Computed values

Ca/Ge co-substituted wurtzite GaN with cation-site fractions of 25% Ca and 25% Ge, stress-free, Ga24Ca12Ge12N48 SQS supercell, one configuration by HSE06 on r²SCAN+rVV10 geometries (remark: this method missed its lab check) → computed band gap (counting any defect levels) 1.9 eV